crystal & space group & case & functional & remark & result \\
\hline
a-HfO$_2$ with OH coverage of 6.7 nm⁻² & - & C atom (bonded to 2 H, C and Al; one of 3 alike) of intact adsorbed AlEt3, surface coverage 0.84 nm⁻² & PBEsol ΔSCF on r2SCAN+rVV10 geometries & not checked against measurements; one small patch, and a learned potential made the glass & carbon 1s core-electron binding energy shift (ΔCEBE) from C bonded to 2 H, C and Al in an isolated Al(C₂H₅)₃ molecule -1.92 eV \\
WSi2 & I4/mmm & free-standing 0.48 nm diameter [110] nanowire, 6 atoms per repeat, as W2Si4 & DFT-r2SCAN & this method missed its lab check on elements' work functions; partly reconstructed from the ideal cut; magnetic here, unlike the bulk, perhaps spuriously & work function 4.51 eV \\
w-AlN & - & O at the N position (ON), charge +1, atom: Al with 3 N at 1.86 to 1.87 Å and 1 O at 1.95 Å, 2.0 Å from the defect & HSE06 ΔSCF on r2SCAN geometries & such values missed their lab check, which had only other elements & Al 2p core-electron binding energy shift (ΔCEBE) relative to the pristine lattice 1.21 eV \\
C54 TiSi2 & Fddd & P migration by the vacancy mechanism, path: the lowest for long-range travel along one line, on Si's site, paired with a vacancy of Si & DFT-r2SCAN & a rival form or path lies close; not checked against measurements & lowest principal value of the elastic dipole difference, saddle point minus orientation-averaged ground state (positive = expansive) -2.8 eV; middle principal value of the elastic dipole difference between the transition state and the orientational average of the ground state, positive for expansion 2.6 eV; highest principal value of the activation elastic dipole tensor (saddle point minus orientation-averaged ground state, positive for expansion) 6.3 eV \\
reaction NH* → H* + N* on Mo/N-terminated β-Mo2N(001) & - & - & RPBE//rev-vdW-DF2 & not checked against measurements & ΔE$_{rxn}$ (species adsorbed separately) 0.01 eV \\
S on Mo's site in free-standing monolayer MoS2 (2H) under 4% biaxial tension & - & - & rev-vdW-DF2 & such values missed their lab check & E(+/0) - E$_{VBM}$ -0.42 eV; E$_{CBM}$ - E(+/0) 1.32 eV; vacuum-aligned ε(+1/0) -6.36 eV; E(0/−) - E$_{VBM}$ 1.04 eV; E$_{CBM}$ - E(0/−) -0.14 eV; vacuum-aligned ε(0/-1) -4.90 eV \\
zincblende GaP & - & P-on-Ga antisite (PGa), q = 0 & DFT-r2SCAN & - & ⟨q$_{Bader}$⟩ over 3 Ga atoms at 4.3 Å from the defect centre 0.78 e \\
dissociative attachment (e + PtI → Pt⁻ + I, gas phase) & - & - & r2SCAN-D4//ωB97X-D3(BJ) & not checked against measurements; includes a large, rough spin-orbit shift & 0 K thermochemical threshold energy 0.52 eV \\